Calculated properties

Within r2SCAN+rVV10, (Y, Al) co-substituted perovskite CaTiO<sub>3</sub> (6 Y on Ca sites and 6 Al on Ti sites per 8 formula units) (one quasi-random cell, stress-free, space group Pm) (remark: not checked against measurements) is found to have a mean bond length of Ca of 2.439 Å, a shortest bond of Ca of 2.282 Å, an effective coordination number of Ca of 7.5, a largest displacement of Ca from its ideal site of 0.30 Å, a mean bond length of Y of 2.374 Å and a shortest bond of Y of 2.244 Å. Within r2SCAN+rVV10, Al-substituted perovskite CaTiO<sub>3</sub> (1 Al_Ti + 1 H_i per 8 f.u.) (most favorable arrangement found, P1 symmetry, no external stress) (remark: not checked against measurements) is found to have a mean bond length of Ca of 2.460 Å, a shortest bond of Ca of 2.298 Å, an effective coordination number of Ca of 7.7, a largest displacement of Ca from its ideal site of 0.36 Å, a mean bond length of Ti of 1.949 Å and a shortest bond of Ti of 1.813 Å. CaTiO<sub>3</sub> in its perovskite form ((001) epilayer, in-plane strain ε<sub>∥</sub> = -1%, space group Pm) was studied in r2SCAN+rVV10 (remark: not checked against measurements), where its mean bond length of Ca equals 2.448 Å, its shortest bond of Ca equals 2.303 Å, its effective coordination number of Ca equals 7.6, its largest displacement of Ca from its ideal site equals 0.26 Å, its mean bond length of Ti equals 1.945 Å and its shortest bond of Ti equals 1.919 Å.